First-principles data

r2SCAN-D4//ωB97X-D3(BJ) predicts that the gas-phase dissociative ionization e⁻ + Rh(acac)(chd) → Rh(acac) + chd⁺ + 2 e⁻ (acac: acetylacetonato, chd: 1,3-cyclohexadiene) (remark: not checked against measurements; a ground state's spin is unsure) has a thermochemical threshold at 0 K of 11.21 eV.